DFT results

Formula  Space group  Method  Reciprocal screening length [Å⁻¹]
K5AsS4Br2  Amm2  a fit to the RPA's screening (on r2SCAN's bands)  1.18
LaGeSbO6  P312  a fit to the RPA's screening (on r2SCAN's bands)  1.43
InScO3  R-3  a fit to the RPA's screening (on r2SCAN's bands)  1.45
Cu3AsS4  Pmn21  a fit to the RPA's screening (on r2SCAN's bands)  1.27
BaAu2SiSe4  C2221  a fit to the RPA's screening (on r2SCAN's bands)  1.23
Zr(SO4)2  Pnma  a fit to the RPA's screening (on r2SCAN's bands)  1.38
V2TiO7  Pa-3  a fit to the RPA's screening (on r2SCAN's bands)  1.18
LaRbSe4  P4/nbm  a fit to the RPA's screening (on r2SCAN's bands)  1.20